Pd2AuTe6 (space group P-31m) (biaxially strained by -2.4% in the (0001) plane) was studied in r²SCAN (remark: doubtful), where its average DOS within approximately ±0.2 eV of the Fermi level equals 0.502 states/eV per atom. YAlCO (space group R-3m) was studied in SevenNet-l3i5 (machine-learned potential) (remark: without LO-TO splitting), where its maximum zone-center phonon frequency (no LO-TO splitting) equals 695 cm^-1. Within PBEsol+DMFT, Nb3WCN2 (space group Imm2) is found to have a calculated band gap of 0.00 eV. Within AM05, NbZr2N (space group Immm) is found to have an average DOS within approximately ±0.2 eV of the Fermi level of 0.696 states/eV per atom and an average v_F of 2.628 10⁵ m/s. Within HSE, Ca2PtO4 (space group Cmmm) (pressurized to 12 GPa) is found to have a calculated band gap of 3.18 eV. TiNbSb (space group P4/nmm) was studied in HSE, where its E_form equals -0.42 eV/atom. MnCo3 (space group P6_3/mmc) (biaxially strained by -2% in the (0001) plane) was studied in GGA-PBEsol, where its lattice parameter along the a axis equals 4.767 Å, its unit-cell edge length c equals 3.941 Å, its D_calc equals 9.925 g/cm3, its average nearest-neighbour interatomic distance equals 2.376 Å, its shortest bond length from Mn to its first coordination sphere equals 2.383 Å and its distance from Mn to its farthest first-shell neighbor equals 2.400 Å. Within r2SCAN+rVV10, Cs2CoSeSF (space group Cm) is found to have a calculated smallest valence-to-conduction band gap at the same k-point of 1.298 eV. Within GGA-PBEsol, SnPbSSe (space group Pmmn) (remark: without LO-TO splitting) is found to have a maximum zone-center phonon frequency (no LO-TO splitting) of 188 cm^-1. Within DFT-LDA, Pb2SnS3 (space group Immm) (started as Imm2) is found to have a Voigt–Reuss–Hill shear modulus of 37.42 GPa, an E_Hill of 94.19 GPa, an E − E(Immm) of 0.00 meV/atom, a ν (Hill average) of 0.259, a longitudinal wave velocity of the polycrystalline aggregate of 3.980 km s⁻¹ and a S-wave velocity of the polycrystalline material of 2.271 km s⁻¹. ilmenite-type zinc metatitanate (space group R-3) (biaxially strained by +2% in the (0001) plane) was studied in MACE-MPA-0 (machine-learned potential), where its atomic volume equals 11.0 A^3/atom. γ-titanium monoaluminide (+1% uniaxial deformation along [001]) was studied in MACE-MPA-0 (machine-learned potential), where its strain energy per atom equals 0.485 meV/atom and its axial stress under uniaxial loading (tensile positive) equals 0.972 GPa. FePt2Ni (space group P4/mmm) (biaxially strained by +0.75% in the (001) plane) was studied in GGA-PBEsol, where its magnetic moment equals 1.18 Bohr magnetons per atom. Within PET-MAD-S 1.6 (machine-learned potential), Au2CuBi (space group P4/mmm) is found to have an elastic stiffness coefficient c44 of 23.11 GPa, a ν (Hill average) of 0.417, a longitudinal wave velocity of the polycrystalline aggregate of 3.057 km s⁻¹, a S-wave velocity of the polycrystalline material of 1.155 km s⁻¹ and a θ_D from elastic constants of 145.7 K. Within r²SCAN, Ca4MgCdP2As2 (space group Cm) (biaxially strained by +0.5% in the (001) plane) is found to have an average electron effective mass of 0.39 mₑ. Within WC, FePtSe4 (space group P2_1/c) (remark: doubtful: it includes the strain energy of another functional's geometry) is found to have an E_form of -0.33 eV/atom. Within TASK, SiSe2 (space group Ibam) (at 4 GPa) is found to have an optical transition energy (median) of 7.457 eV. Within PBE+U, CaNi2O4 (space group P2/c) is found to have an atomic volume of 11.5 A^3/atom. Within PET-MAD-S 1.6 (machine-learned potential), TiRhAuSn (space group F-43m) (remark: without LO-TO splitting) is found to have a maximum zone-center phonon frequency (no LO-TO splitting) of 177 cm^-1. Within GGA-PBEsol, CeIn2 (space group Cmmm) is found to have a calculated band gap of 0.00 eV. SrCoPdO6 (space group P-31m) (-2% uniaxial deformation along [0001]) was studied in optPBE-vdW (remark: doubtful: a missing or small moment may come from starting with too little spin, or none), where its magnetic moment equals 0.22 Bohr magnetons per atom. Ca2PbCl6 (space group P-31m) was studied in PBEsol+D3(BJ), where its minimum optical phonon frequency ω_min at the Γ point (imaginary modes negative) equals -37.70 cm^-1. PuGa2 (space group P6/mmm) (biaxially strained by +2.25% in the (11-20) plane) was studied in PBEsol+SOC, where its average DOS within approximately ±0.2 eV of the Fermi level equals 1.999 states/eV per atom, its maximum local spin moment equals 4.745 μ_B and its maximum absolute local orbital moment equals 2.340 μ_B. Mg2Y3Sn (space group P-3m1) was studied in GGA-PBEsol, where its elastic stiffness coefficient c33 equals 121.9 GPa, its elastic stiffness coefficient c44 equals 25.37 GPa, its ν (Hill average) equals 0.276, its longitudinal wave velocity of the polycrystalline aggregate equals 4.438 km s⁻¹, its S-wave velocity of the polycrystalline material equals 2.469 km s⁻¹ and its θ_D from elastic constants equals 277.2 K. Within SevenNet-0 (machine-learned potential), NbNiSi (space group Imma) is found to have a bulk modulus of 206 GPa. Mn2AlB2 MAB phase (space group Cmmm) (+1.2% biaxial strain in the (001) plane) was studied in PET-OMat-S (machine-learned potential), where its strain energy per atom equals 3.645 meV/atom and its ⟨σ_∥⟩ (tension positive) equals 5.276 GPa. AgAlSnSe4 (space group I-4) was studied in HSE, where its E_form equals -0.61 eV/atom. Within HSE, Hg2Zn3SSe4 (space group R3m) (using the Cd2Zn3SSe4 cell parameters) is found to have a calculated smallest valence-to-conduction band gap at the same k-point of 0.948 eV. Ti2PtS6 (space group C2/m) (pressurized to 6 GPa) was studied in HISS, where its average electron effective mass equals 0.46 mₑ. Within HSE06+D3, C8H2F4Se4 (space group C2/m) (at 4.5 GPa) is found to have a lattice parameter along the a axis of 9.593 Å, a lattice parameter b of 9.154 Å, a unit-cell edge length c of 5.987 Å, a D_calc of 3.105 g/cm3, an average nearest-neighbour interatomic distance of 1.430 Å and a mean distance between the Se site and its first-shell neighbors of 1.615 Å. Co2MnAl4 (space group I4mm) was studied in MACE-MPA-0 (machine-learned potential) (remark: not the ground state; doubtful: it relaxed to a cell whose proportions differ from the given one's by over 8%), where its minimum optical phonon frequency ω_min at the Γ point (imaginary modes negative) equals 94.72 cm^-1. Within PBEsol+SOC, RhPd3 (space group Pmmn) (remark: doubtful: the run may have ended in a false, metastable or unconverged electronic or spin state) is found to have a magnetic moment of 0.00 Bohr magnetons per atom.